{"compound": "Rb₂HgO₂(001)/CoAl₂O₄(100)", "method": "r2SCAN+rVV10", "shortest distance across [Å]": 1.84, "interface dipole [eV]": -4.74}